Calculated properties

formula & symmetry & theory & average altermagnetic spin splitting (HSE06) [eV] \\
\hline
FeVO3 & R3c & a study of an altermagnet's splitting in HSE06 (with PBE+U's k-mesh correction) & 0.044 \\